DFT results

crystal, symmetry, case, theory, WF [eV]
monoclinic RhPt8Pd2, C2/m, "(100) surface plane, film thickness 13.6 Å", HSE12s, 5.08